DFT results

Q: What does r2SCAN+rVV10 give for Ag(111) bonded to rutile-structured SnO2(101)?
A: The metal–substrate distance is 1.98 Å.